Simulation summary

Ag<sub>2</sub>SnTe<sub>2</sub>S (Cmc2<sub>1</sub>), absolute temperature 300 K; r2SCAN+rVV10; lattice contribution to the thermal conductivity parallel to a: 0.37 W/(m·K); lattice contribution to the b-axis thermal conductivity: 0.43 W/(m·K); lattice thermal conductivity κ<sub>l</sub> in the c direction: 0.47 W/(m·K)
AgAl<sub>3</sub>As<sub>2</sub>Se<sub>2</sub> (P-4m2), absolute temperature 600 K; r2SCAN; lattice contribution to the thermal conductivity parallel to a: 1.6 W/(m·K); lattice contribution to the b-axis thermal conductivity: 1.6 W/(m·K); lattice thermal conductivity κ<sub>l</sub> in the c direction: 0.45 W/(m·K)